Simulation summary

methylated a-SiO₂ representing SiOCH, with surface densities of 2.8 nm⁻² for Si-CH₃ and 1.4 nm⁻² for OH, ethanethiol adsorbed, 1.45 nm² supercell by transition-state theory on optB88-vdW//r²SCAN+rVV10 (remark: not checked against measurements; one patch of a glass that a learned potential made; the slab may have a lower form) -> Arrhenius activation energy of molecular desorption (250 °C) 0.66 eV, log10 of the rate constant of molecular desorption in s⁻¹ (150 °C) 8.1, log10 of the rate constant of molecular desorption in s⁻¹ (250 °C) 9.6, log10 of the rate constant of molecular desorption in s⁻¹ (350 °C) 10.6, log10 of the rate constant of molecular desorption in s⁻¹ (450 °C) 11.4
[Cu(C₆H₅O₇)(OH)(H₂O)]²⁻ dissolved in water, distorted square pyramidal, doublet, ligand bound by 1 alcohol OH and 2 carboxyl O, protonated at coordinated alcohol O; ligand, in any protonation state: citrate by ωB97M-V/SMD//B3LYP-D4 with no outer waters -> HOMO energy -9.422 eV, LUMO energy (may be a diffuse state) 0.152 eV, continuum solvation energy -802.2 kJ/mol, dipole moment (about the center of mass) 9.37 D
4H-carborundum in P6₃mc, nearest-neighbor Hᵢ–Oᵢ pair, 4H polytype, charge +1, Cs symmetry, local vibrational mode: the 4th highest of 7, a bend or wag of H across its bond to C by r²SCAN -> isotope shift of the harmonic wavenumber (¹³C in place of ¹²C at a C 1.09 Å from the defect's H) -7.1 cm-1
Nb adlayer on the Si-terminated NbSi₂(10-12) surface, surface cell area 1.53 nm² by r²SCAN+rVV10//rev-vdW-DF2 (remark: not checked against measurements; the surface itself rearranges; lies above a mixture of thinner and denser layers in rev-vdW-DF2; may be far too high, as forms that rebuild the surface were set aside) -> mean formation energy per adsorbate (3.9 per nm², against Nb(s)) 0.16 eV, mean formation energy per adsorbate (9.1 per nm², against Nb(s)) 0.26 eV, mean formation energy per adsorbate (10.4 per nm², against Nb(s)) 0.29 eV, mean formation energy per adsorbate (14.3 per nm², against Nb(s)) 0.27 eV
electron-attachment-induced dissociation of gaseous RuS into S⁻ and a neutral ruthenium atom by ωB97M-V//ωB97X-D3(BJ) (remark: not checked against measurements; an atom's spin-orbit lowering may be too small) -> thermochemical threshold energy at 0 K 1.80 eV
tetragonal GeSi₃ in P-4m2, Rh_Ge defect, atomically ordered alloy by r²SCAN with HSE06 band edges (remark: less sure for a partly filled d or f shell; this method missed its lab check) -> transition level above valence band (+1/0) 0.49 eV, transition level below conduction band (+1/0) 0.43 eV, transition level above valence band (0/-1) 0.81 eV, transition level below conduction band (0/-1) 0.12 eV
lanthanum and aluminum co-doped monoclinic Hf₀.₅Zr₀.₅O₂ (P21/c) on 3.12% and 3.12% of cation sites respectively, with 1.56% of O sites vacant for charge compensation, fully relaxed Hf₁₅Zr₁₅LaAlO₆₃ supercell, one special quasi-random structure by r²SCAN (remark: not checked against measurements) -> shortest edge of the pseudocubic cell 5.138 Å, middle edge of the pseudocubic cell 5.189 Å, longest edge of the pseudocubic cell 5.327 Å
N-for-O substitution in the TiN(001)/a-SiO₂/TiN(001) stack (excess O: 1.7 nm⁻²), 2-fold Si-coordinated site in a-SiO₂, 9.7 Å from the electrode's outermost plane at interface 1, 8.6×10¹³ cm⁻² by HSE (remark: one site in one model) -> charge state at the electrode's Fermi level -1 e, number of Bader electrons that the electrode gains from the defect -0.50, length of the N atom's shortest bond, to Si 1.62 Å, Bader charge of the N atom -2.31 e
cubic Au (gold) in Fm-3m, cleavage along a (111) plane doped with Sn at Au sites, Sn areal density 3.39 nm⁻², i.e. 1 per 4 in-plane primitive cells, uncharged cell, interlayer spacing 2.38 Å at the cut by r²SCAN (remark: this method missed its lab check) -> change in the relaxed work of separation per Sn atom (its segregation energy from the crystal to the new surface, negative if it embrittles) -0.76 eV, relative change in the relaxed work of separation (from the pure crystal's) -23.2 %
orthorhombic ScSi (scandium monosilicide) in Cmcm, Sc_Si defect by r²SCAN + dilute-defect thermodynamics with r²SCAN vibrations (remark: not checked against measurements) -> log10 of the equilibrium concentration per lattice site at 400 °C (stoichiometric crystal) -29.7, log10 of the equilibrium concentration per lattice site at 400 °C (0.2 at.% excess Sc) -4.2, log10 of the equilibrium concentration per lattice site at 400 °C (0.2 at.% excess Si) -47.4
hexagonal NbN (niobium(III) nitride) in P-6m2, Co impurity, Δμ_i ≤ 0 and vacancy E_f ≥ 0 as the only bounds on the rich limits, no limits from other compounds by RPBE on r²SCAN geometries (remark: the same calculation in r2SCAN missed its lab check) -> equilibrium activation energy of diffusion by Nb vacancies, from its most stable site (Nb-rich) 4.93 eV, equilibrium activation energy of diffusion by Nb vacancies, from its most stable site (N-rich) 3.02 eV
aqueous Ti-O scission with HF₂⁻ as the etching species (Ti(OH)₂F-OTi(OH)₃ cluster for TiO₂), with 3 extra explicit water molecules and 1 M etchant, route where the new group first attaches to the metal by PBE0-D3(BJ)/SMD//B3LYP-D4 (remark: this method missed its lab check; includes the metal's uptake of water; the metal may hold too few waters; forms with a further bridge, which can be much lower, were left out) -> Gibbs energy of the reactant complex relative to the separated reactants (25 °C) -2.6 kJ/mol, Gibbs energy of the first transition state relative to the separated reactants (Ti-F forms and H transfer, 25 °C) 8.3 kJ/mol, Gibbs energy of the first intermediate relative to the separated reactants (with the bond whole and a new group other than water on the metal, 25 °C) -38.5 kJ/mol, Gibbs energy of the second transition state relative to the separated reactants (Ti-F forms, 25 °C) -7.4 kJ/mol, Gibbs energy of the second intermediate relative to the separated reactants (with the bond whole and a new group other than water on the metal, 25 °C) -56.6 kJ/mol, Gibbs energy of the third transition state relative to the separated reactants (Ti-O breaks, 25 °C) -1.2 kJ/mol